Simulation summary

According to HSE06, interstitial As diffusion in HfZrO4 [Pc, no. 7] (an ordered alloy, path: the lowest for long-range travel along one line, charge -1) (remark: not checked against measurements) has a migration energy barrier of 0.69 eV. At the RPBE level, the La vacancy on La-terminated C15 Al2La(111) (ideal cut) (remark: the same calculation in r2SCAN missed its lab check on pure metals' adatoms; another, rearranged cut of this plane is lower; this ideal face wouldn't be stable in equilibrium) shows a migration energy barrier of 0.63 eV. At the r2SCAN level, an adatom of calcium on the Ca–Si-terminated (001) facet of CaSi in the CrB structure (ideal cut) (remark: this method missed its lab check on pure metals' adatoms; uses lower magnetic states in which it wasn't relaxed; this ideal face wouldn't be stable in equilibrium) shows a barrier height for migration along the [100] direction of 0.75 eV, a diffusion activation energy Q = E_f + Em along [100], stoichiometric crystal at 300 °C of 1.22 eV, a migration energy Em for motion across [100] of 0.94 eV and a Q⊥ (E_f + Em) for diffusion perpendicular to [100], stoichiometric crystal at 300 °C of 1.41 eV. According to RPBE, diffusion of the pair of substitutional Cu and a vacancy on N sites along the Σ3 (112)[1-10] symmetric tilt grain boundary in rock-salt TiN (remark: not checked against measurements; a path might leave an antisite behind) has a migration activation energy Ea,m parallel to [11-1] of 4.55 eV, a lowest activation energy for migration along the boundary minus that in the bulk of -0.14 eV and a migration barrier in the easiest direction minus the bulk's, plus the segregation energy of -3.92 eV.